DFT (PBE) run on HfZr₄C₂N₃ (R3̄m), uniaxial strain ε = +3.6% along [0001] finished: mean density of states in a window of roughly ±0.2 eV centred on EF = 0.267 states/eV per atom, strain energy = 18.17 meV/atom, uniaxial stress (+ tensile, − compressive) = 12.94 GPa
DFT (PBEsol) run on L11 PtCu finished: mean density of states in a window of roughly ±0.2 eV centred on EF = 0.419 states/eV per atom, ⟨vF⟩ = 7.483 10⁵ m/s